compound; symmetry; case; functional; net spin within the atom's Voronoi cell [electrons]; integrated d spin density inside the atomic PAW sphere [electrons]
monoclinic HfO₂; P2₁/c; C incorporated on the O sublattice paired with Ta incorporated on the Hf sublattice, charge +2, spin 1/2, on the O site with 3 Hf at a mean 2.08 Å, about C1 symmetry, nucleus: Hf with 6 O at 2.06 to 2.24 Å and 1 C at 2.28 Å, 2.28 Å from the atom with the most spin; HSE06; 0.006; 0.003